With r²SCAN, we obtain for the HfNbMnCo(110) surface (space group F-43m) (6.5 Å thick film) an electron work function of 4.25 eV.
With r²SCAN, we obtain for a (110) slab of Ti2WRh (thickness ≈ 9 Å, Cr substituted for the outermost Ti) a magnetic moment per atom of 0.50 Bohr magnetons per atom.
With r²SCAN, we obtain for Ba2Pb4HfO8 (space group I4/mmm) an atomic volume of 18.9 Å3/atom.
Calculations on the V_Sc (q = 0) defect in SrScPt2In (space group I-4m2) (pure-element reservoirs, 25-atom supercell) with r²SCAN yield an E_form of 2.07 eV.
With HISS, we obtain for the ordered Hf0.5Zr0.5Zn2(100) surface (space group Immm) (8.5 Å thick film) (remark: doubtful: it includes the strain energy of another functional's geometry) a specific surface energy of 1.88 J/m².
With r2SCAN+SOC, we obtain for the Rh3PtAl4(110) surface (space group P4/mmm) (10.4 Å thick film) an electron work function of 4.82 eV.
With AM05, we obtain for ordered Ga0.2Al0.8As0.4Sb0.6 (space group P1) a calculated widest gap in the density of states around EF of 0.788 eV and a calculated energy gap between occupied and unoccupied states of 0.788 eV.
With r²SCAN, we obtain for the ordered Hf0.5Zr1.5N(010) surface (space group Amm2) (11.4 Å thick film) an electronic DOS in a window of about ±0.2 eV centered on the Fermi energy of 0.604 states/eV per atom.